First-principles data

* bare Cu(111) substrate, ordered monolayer of the sulfonic acid C10H5F17O3S (R-SO3H → RSO3* + ½ H2, R = 1H,1H,2H,2H-perfluorodecyl): BEEF-vdW on rev-vdW-DF2 geometries (remark: this kind of calculation missed its lab check) energetically most favorable coverage on a per-molecule basis (out of 2.6, 3.04 and 3.64) 3.64 molecules/nm²